First-principles data

wurtzite AlN, N-on-Al antisite (NAl), charge state +3, total spin 1/2, point group approx. Cs / HSE06 / spin population summed over all Al atoms 0.01 electrons / spin population summed over all N atoms 0.99 electrons
quartz (SiO₂) (space group P3₂21), Al–H complex (Al_Si–Hᵢ), spin-1/2 center with charge +1 and roughly C1 symmetry / r2SCAN on HSE06 geometries (remark: HSE06, which gave the structure, may spread the hole too far) / spin population summed over all Al atoms -0.01 electrons / spin population summed over all H atoms 0.00 electrons / spin population summed over all O atoms 1.03 electrons / spin population summed over all Si atoms -0.02 electrons
corundum (Al₂O₃), N–H complex (N_O–Hᵢ), spin-1/2 center with charge -1 and roughly C1 symmetry / HSE06 (remark: this charge is never the stable one) / spin population summed over all Al atoms 0.02 electrons / spin population summed over all H atoms 0.66 electrons / spin population summed over all N atoms 0.00 electrons / spin population summed over all O atoms 0.32 electrons
c-Si, Al–Ni complex (Al_Si–Niᵢ), charge state 0, total spin 1/2, point group approx. Cs / DD-PBE0 on HSE06 geometries / spin population summed over all Al atoms 0.10 electrons / spin population summed over all Ni atoms 0.26 electrons / spin population summed over all Si atoms 0.64 electrons